First-principles data

*CH3CH2I → *CH3CHI + *H on PF3*-precovered Ir(111), 2.9 PF3* nm⁻², cell cross-section 1.03 nm^2; rev-vdW-DF2 (remark: not checked against measurements; an adsorbed state may be short-lived); surface reaction energy ΔE, each adsorbate in its own cell: 0.19 eV